1. a-Ge–As–Te (27 at.% Ge, 31 at.% As and 42 at.% Te): r2SCAN with HSE06's shift (remark: a learned potential made the glass; this method failed a lab check: Tauc gap, between like materials) calculated Tauc gap 0.667 eV